Computed values

Sc4CO(110) [Imma, no. 74] was studied in r2SCAN, where its WF equals 2.9 eV.

A (130)-oriented surface of Ba-Rh-Sn compound BaRhSn4 [Cmcm, no. 63] was studied in r2SCAN, where its WF equals 4.0 eV.

A (103)-oriented surface of scandium titanium nitride ScTi2N3 [Immm, no. 71] was studied in r2SCAN, where its WF equals 2.5 eV.

Within r²SCAN+rVV10, the (-111) surface of CuS2Br6 [P-1] is found to have a WF of 5.6 eV.

A (11-24)-oriented surface of tungsten nitride W5N6 [P63/mcm, no. 193] was studied in r2SCAN, where its WF equals 4.2 eV.

The (150) surface of YCuSi2 [Cmcm] was studied in r2SCAN, where its WF equals 4.1 eV.

Within r2SCAN, the (001) surface of Mo5Mn [P4/mmm] is found to have a WF of 4.0 eV.

The (210) surface of TiFe [Pm-3m] (no spin) was studied in r2SCAN, where its WF equals 4.0 eV.